Simulation summary

Compound, Symmetry, Case, Theory, Remark, Density of electronic states g(E) within roughly 0.4 eV on either side of the Fermi level [states/eV per atom]
Zn8AgMg3, #156, -, LAK, -, 0.223
Ti2ZrHfN4, #99, "Nb substitutional on Ti (site 2 of 2), 1 in 8", r2SCAN+SOC, -, 0.378
Tl2CuAgCl6, #139, "Ga substitutional on Tl, 1 in 8", DFT (r2SCAN), -, 0.227
MoWNbTa, #35, "neutral Nb antisite on the Mo site, 36-atom cell", DFT (PBEsol), doubtful, 0.716